* SmZrO2N [Pmn21], (010) surface: the study of adsorption in HSE06+D4 (starting from r2SCAN's structures) adsorption energy E_ads of CO calculated using HSE06 with the D4 dispersion correction -0.48 eV
* ZnMgSe2 [P-4m2], (112) facet, slab: large: the study of adsorption in HSE06+D4 (starting from r2SCAN's structures) adsorption energy E_ads of CO calculated using HSE06 with the D4 dispersion correction -0.56 eV
* CrScCoO4 [P4122], (001) facet, slab: large: the study of adsorption in HSE06+D4 (starting from r2SCAN's structures) adsorption energy E_ads of CO calculated using HSE06 with the D4 dispersion correction -0.80 eV
* Sc2Sr3O6 [I4/mmm], (101) facet, slab: large: the study of adsorption in HSE06+D4 (starting from r2SCAN's structures) adsorption energy E_ads of CO calculated using HSE06 with the D4 dispersion correction -0.97 eV